Formula	Theory	Remark	Result
niobium diselenide (0001)/Te₄O₉(0001) Schottky contact	r²SCAN+rVV10 with HSE06 band edges	this method failed a lab check: a barrier's change between two metals on one substrate	electron barrier height 1.95 eV; hole barrier height 1.67 eV
Sc₃Si₅ on cadmium sulfide (0001̄)	r²SCAN with HSE06 band edges	this method failed a lab check: a barrier's change between two contacts on one III–V crystal; this method failed a lab check: a barrier's change between two nitrides or other such compounds on Si or Ge	electron barrier height -0.0895 eV; hole barrier height 2.25 eV
ML MoSSe (Se side down) supported on molybdenum disilicide (110)	r²SCAN+rVV10 with HSE06 band edges	this method failed a lab check: a barrier's change between two contacts, against spectra	electron barrier height 0.655 eV; hole barrier height 1.29 eV
molybdenum diphosphide (111)/rhombohedral germanium telluride (112̄0) Schottky contact	r²SCAN+rVV10 with HSE06 band edges	this method failed a lab check: a barrier's change between two metals on one substrate	electron barrier height 0.482 eV
interface between silver(001) and rhombohedral trifluoride-type aluminum fluoride (112̄0)	r²SCAN+rVV10 with HSE06 band edges	-	electron barrier height 1.50 eV
Al3Sc(111) on LaOBr(001) (matlockite structure)	r²SCAN+rVV10 with HSE06 band edges	-	electron barrier height 1.42 eV
tantalum diboride (101̄2)/gallium selenide (0001) [P6₃/mmc] Schottky contact	r²SCAN+rVV10 with HSE06 band edges	this method failed a lab check: a barrier's change between two metals on one substrate	electron barrier height 1.06 eV; hole barrier height 0.734 eV
MnGa(110)/cubic carbon(110) Schottky contact, coincidence cell 2	r²SCAN+rVV10 with HSE06 band edges	this method failed a lab check: a barrier's change between two metals on one substrate	electron barrier height 3.96 eV; hole barrier height 1.35 eV
zirconium diboride on Ga₂AsP(110)	r²SCAN with HSE06 band edges	this method failed a lab check: a barrier's change between two contacts on one III–V crystal; this method failed a lab check: a barrier's change between two nitrides or other such compounds on Si or Ge	electron barrier height 0.930 eV; hole barrier height 0.878 eV
yttrium monosilicide (111)/silver sulfate (011) Schottky contact	r²SCAN+rVV10 with HSE06 band edges	this method failed a lab check: a barrier's change between two metals on one substrate	electron barrier height 0.456 eV; hole barrier height 2.71 eV
aluminum(100)/germanium nitride (101̄0) Schottky contact	r²SCAN+rVV10 with HSE06 band edges	this method failed a lab check: a barrier's change between two metals on one substrate	electron barrier height 1.45 eV; hole barrier height 2.37 eV
MnSi on AlSb(001)	r²SCAN with HSE06 band edges	this method failed a lab check: a barrier's change between two contacts on one III–V crystal; this method failed a lab check: a barrier's change between two nitrides or other such compounds on Si or Ge	electron barrier height 0.824 eV; hole barrier height 0.747 eV
nickel(111)/tungsten disulfide (0001) Schottky contact	r²SCAN+rVV10 with HSE06 band edges	this method failed a lab check: a barrier's change between two metals on one substrate	electron barrier height 0.759 eV; hole barrier height 0.745 eV
Ir on InAlP2(110)	r²SCAN with HSE06 band edges	this method failed a lab check: a barrier's change between two contacts on one III–V crystal; this method failed a lab check: a barrier's change between two nitrides or other such compounds on Si or Ge	electron barrier height 1.16 eV; hole barrier height 1.07 eV
ruthenium aluminide (110)/SrMg₂As₂(0001) Schottky contact, coincidence cell 3	r²SCAN+rVV10 with HSE06 band edges	this method failed a lab check: a barrier's change between two metals on one substrate	electron barrier height 0.632 eV; hole barrier height 1.23 eV
Pm-3m ScAl3(110) on P31c Ge3N4(10-10)	r²SCAN+rVV10 with HSE06 band edges	this method failed a lab check: a barrier's change between two metals on one substrate	electron barrier height 1.12 eV; hole barrier height 2.71 eV